Simulation summary

[PBEsol (partly with r2SCAN force constants) + T-matrix and Boltzmann transport] 3C-carborundum (space group No. 216), point defect O_C, q = +1, 1 unpaired spin, defect density 1e20 cm⁻³, without phonon-carrier scattering (remark: the same calculation in r2SCAN missed its lab check on dopants that give free carriers; the defect's scattering is probably a little low; leaves out scattering by the defect's spin or reorientation): lattice thermal conductivity κL at room temperature including only the force-constant perturbation of the defect = 247 W/m-K